Calculated properties

Crystal; Symmetry; Case; Functional; Remark; Formation enthalpy [eV/atom]
AgInPt₃O₈; R3m; -; MACE-MPA-0+D3(BJ) (machine-learned potential); -; -0.8
Hf₂ZrMoN₄; P-6m2; P-6m2-ordered, unlike-pair fraction 0%; PBE; doubtful: it includes the strain energy of another functional's geometry; -1.2
PbCdSiTe4; R3m; -; LAK; doubtful: it includes the strain energy of another functional's geometry; 0.0
SnPtSe₄; P-3m1; -; r2SCAN+rVV10; -; -0.4
InAlSb₂; P3m1; -; PBE; doubtful: it includes the strain energy of another functional's geometry; -0.1
Mg₂AsBr; R3m; -; PET-OMat-S+D3(BJ) (machine-learned potential); -; -0.8
TiW3; P2/m; -; PBEsol; doubtful: it includes the strain energy of another functional's geometry; -0.1
GaBiO4; P3121; -; SevenNet-l3i5 (machine-learned potential); -; -1.0
Al2GaP2As; Cm; -; PBE; -; -0.5
Lu₂GaAlS₅O; Cm; -; WC; doubtful: it includes the strain energy of another functional's geometry; -1.6
Na₂InBC₂; P-6m2; -; PET-MAD-S 1.6 (machine-learned potential); -; 0.9
Zr₄S₇Se; P3m1; -; LDA; doubtful: it includes the strain energy of another functional's geometry; -1.7
TiMo; Pm-3m; -; PBEsol; -; 0.0
Co₂Ni₃Al₅; Cmmm; -; PET-OMat-S (machine-learned potential); -; -0.6
PbHgBr₄; -; two-dimensional structure; rSCAN; doubtful: it includes the strain energy of another functional's geometry; -0.9
AlB₃N₄; Imm2; -; r2SCAN+rVV10; -; -1.0
Hf3Si3N8; C2; -; PBE; doubtful: it includes the strain energy of another functional's geometry; -1.2
Cd2Zn6S5Se3; P3m1; -; PET-OMat-S (machine-learned potential); -; -0.7
Ta₃VW₂N₆; Pmm2; -; PBEsol; -; -1.0
Zr₂Ti₂Si₃Ge; Pm; -; PBEsol; -; -0.9
Pt₄S₃Se₅; P3m1; -; rev-vdW-DF2; -; -0.4
Ag3Cu4Al3; P3m1; -; PBEsol; -; 0.0
MgMnSeTe; Pmm2; -; PBEsol; not the ground state; -0.5
TaNb3As2Sb2; Pmm2; -; LDA; -; -0.4